Simulation summary

Q: What does r2SCAN+U give for Cs2Fe(SO4)2·6H2O (space group P21/c)?
A: The electron density of states mass is 12 m_e, the effective density of conduction states at 300 K is 1.1e+21 per cm³, the distance to the next conduction band of its spin is 0.00 eV, the distance to the conduction bottom of the other spin is 0.09 eV, the hole density of states mass is 21 m_e and the effective density of valence states at 300 K is 2.5e+21 per cm³.

Task: estimate the r2SCAN meta-GGA result for NaP7 (space group I41/acd, no. 142).
Answer: distance to the next valence band 0.00 eV